DFT results

Be3 Co1 Fe8 O16 in P-4m2 by PBE+U -> largest spin moment on one atom 4.280 μB
beta-silicon nitride, uniaxial strain ∥ [0001]: +2% by GGA-PBEsol -> theoretical band gap 3.7 eV [observed: unstrained Si3N4 (amorphous): band gap = 5.0 eV (approximate value)]
As1 In3 P1 Sb1 in P3m1 by PET-OMAD-S (machine-learned potential) -> formation energy -0.1 eV per atom
C54 titanium disilicide in Fddd, uniaxial strain ∥ [001]: -1.5% by DFT-LDA -> density of states within about 0.2 eV of the Fermi level 0.363 states/eV per atom
O8 Si3 Ti1 in Fmm2 by GGA-PBEsol (remark: doubtful) -> mean electron effective mass 5.79 electron masses
As1 W1 in I41md by GGA-PBEsol -> density of states within about 0.2 eV of the Fermi level 0.634 states/eV per atom, mean Fermi velocity 4.093 10⁵ m/s, shear modulus (Hill average) 87.26 GPa, Young's modulus (Hill average) 231.5 GPa, elastic constant C11 335.1 GPa, elastic constant C12 196.4 GPa
K2NaAlF6 (dipotassium sodium hexafluoroaluminate) in Fm-3m by r2SCAN meta-GGA -> mean electron effective mass 0.54 electron masses
Hf2 N5 Ti3 in R-3m by CHGNet 0.3.0 (machine-learned potential) -> volume 10 Å³ per atom